rhombohedral platinum selenide Pt2Se3 (R-3m, #166) by rev-vdW-DF2 -> mean density of states in a window of roughly ±0.2 eV centred on EF 0.279 states/eV per atom
orthorhombic Ti-Cr-Os-Ru compound Ti6CrOsRu4 (Immm, #71) by PET-OMat-S (machine-learned potential) -> bulk modulus B 199 GPa
Ge2MnTe4 (R-3m), +1% biaxial strain in the (0001) plane by r2SCAN+rVV10 -> a-axis lattice constant 4.037 Å, c-axis length 41.03 Å, mass density 6.114 g cm⁻³, average nearest-neighbor distance 2.772 Å, shortest center-to-vertex distance in the Mn coordination polyhedron 2.779 Å, distance from Mn to its farthest first-shell neighbor 2.779 Å
monoclinic aluminum gallium telluride Al2GaTe3 (C2/m, #12) by revM06 -> calculated smallest direct gap 3.436 eV
trigonal ZnSbAs (P3m1, #156) by MS0 (remark: doubtful) -> average band velocity magnitude at EF 9.682 10⁵ m/s
CuSbAs (P213), at 1 GPa by PBEsol -> mean density of states in a window of roughly ±0.4 eV centred on EF 0.412 states/eV per atom
tetragonal CuCdGe2As4 (I-4, #82), +1.2% isotropic strain within the (001) plane by r2SCAN -> E_strained − E_unstrained 1.486 meV atom⁻¹, mean in-plane normal stress in the tension-positive convention 0.800 GPa
K2NiF4-type Ca2SiO4 (I4/mmm, #139) by rigid-ion Morse (force field) -> VRH shear modulus G 78.78 GPa, Hill-averaged Young's modulus 205.6 GPa, second-order elastic constant C11 239.4 GPa, second-order elastic constant C12 134.8 GPa, second-order elastic constant C13 143.8 GPa, second-order elastic constant C33 260.8 GPa [observed: Ca2SiO4 (phase not stated): Young's modulus 140 GPa]
rhombohedral HgGaSbSe (R3m, #160) by PBEsol+D3(BJ) (remark: without LO-TO splitting) -> highest-frequency Γ mode without LO–TO splitting 246 cm-1
monoclinic Cr-Zn-Ga compound CrZn6Ga6 (C2/m, #12) by r2SCAN -> mass density 6.897 g cm⁻³, average nearest-neighbor distance 2.652 Å, a-axis lattice constant 10.51 Å, length of lattice vector b 7.423 Å, c-axis length 7.067 Å, conventional-cell β 131.1 deg
orthorhombic calcium zirconium oxide CaZrO3 (Amm2, #38) by WC -> hole effective mass (harmonic mean over directions) 1.516 m_0
orthorhombic bismuth telluride Bi2Te3 (Fdd2, #43), +2% isotropic strain within the (100) plane by PBEsol -> calculated smallest direct gap 0.532 eV [observed: unstrained Bi2Te3 (R-3m): smallest direct gap 0.18 eV]
tetragonal cerium nickel phosphide CeNi2P2 (I4/mmm, #139) by PBEsol -> V/N 14.2 Å³/atom
IrRhZnAl (P-43m) by r2SCAN -> heat of formation -0.77 eV atom⁻¹
orthorhombic PbHg4SeTe4 (Imm2, #44) by r2SCAN -> hole effective mass (harmonic mean over directions) 2.313 m_0
tetragonal thallium zinc fluoride Tl2ZnF4 (I4/mmm, #139), +1% isotropic strain within the (001) plane by HSEsol -> calculated VBM–CBM gap 4.83 eV
Zr3S2Se2Te2 (P3m1), P3m1 order with 26% unlike pairs by rev-vdW-DF2 -> heat of formation -1.16 eV atom⁻¹
monoclinic TaNbI6Br2 (C2, #5), uniaxial [010] strain of +0.75% by LDA (remark: doubtful: the gap is so narrow that the bands may be inverted) -> hole effective mass (harmonic mean over directions) 0.791 m_0
Ba2SiO2S2 (P21/m) by r2SCAN -> effective mass of electrons 0.69 m_0
orthorhombic Pd-Cu-Au-Zn compound Pd2CuAuZn (Cmcm, #63) by HSE12s -> mean density of states in a window of roughly ±0.2 eV centred on EF 0.228 states/eV per atom
orthorhombic sodium platinum sulfide Na2PtS2 (Immm, #71), uniaxial [010] strain of -1.6% by r2SCAN (remark: doubtful) -> effective mass of electrons 0.42 m_0
P2Te2S (R-3m) by rev-vdW-DF2 -> heat of formation 0.06 eV atom⁻¹
Cs3RbO2 (P-4m2) by SevenNet-l3i5 (machine-learned potential) -> heat of formation -0.87 eV atom⁻¹
orthorhombic vanadium telluride VTe (Cmcm, #63) by AM05 -> magnetic moment 0.00 μB per atom
SnGeO4 (Cmmm), -2.4% biaxial strain in the (100) plane by TPSS -> effective mass of electrons 0.21 m_0
MgAgAs-type ErNiSb, -1% isotropic strain within the (110) plane by PBEsol+DMFT (remark: 4f levels left out) -> calculated VBM–CBM gap 0.00 eV
Ni5Cu (P-6m2) by EAM (force field) -> VRH shear modulus G 71.66 GPa, Hill-averaged Young's modulus 185.0 GPa, second-order elastic constant C11 285.0 GPa, second-order elastic constant C12 125.8 GPa, second-order elastic constant C13 68.64 GPa, second-order elastic constant C33 246.1 GPa
tetragonal francium copper chloride Fr2CuCl5 (P4/mmm, #123), +0.75% isotropic strain within the (001) plane by r2SCAN -> mean density of states in a window of roughly ±0.2 eV centred on EF 0.378 states/eV per atom, spin polarisation of the electronic states near the Fermi level 62.58 %, E_strained − E_unstrained 0.003 meV atom⁻¹, mean in-plane normal stress in the tension-positive convention 0.127 GPa
tetragonal yttrium cobalt ruthenium germanide Y2Co3RuGe4 (P-4m2, #115) by PBEsol -> spin polarisation of the electronic states near the Fermi level 26.19 %, VRH shear modulus G 64.39 GPa, Hill-averaged Young's modulus 167.2 GPa, second-order elastic constant C11 206.3 GPa, second-order elastic constant C12 75.88 GPa, second-order elastic constant C13 117.6 GPa
tetragonal Fe-Co-Pd compound Fe2CoPd (I4/mmm, #139) by PET-OMat-S (machine-learned potential) (remark: without LO-TO splitting) -> highest-frequency Γ mode without LO–TO splitting 249 cm-1
monoclinic C28H16N2 (C2/c, #15) by RS-DDH -> calculated smallest direct gap 2.962 eV
trigonal lithium hafnium chloride LiHf2Cl6 (P-31m, #162), at p = 1.5 GPa by r2SCAN -> a-axis lattice constant 5.950 Å, c-axis length 6.109 Å, mass density 5.112 g cm⁻³, average nearest-neighbor distance 2.477 Å, shortest center-to-vertex distance in the Li coordination polyhedron 2.462 Å, distance from Li to its farthest first-shell neighbor 2.462 Å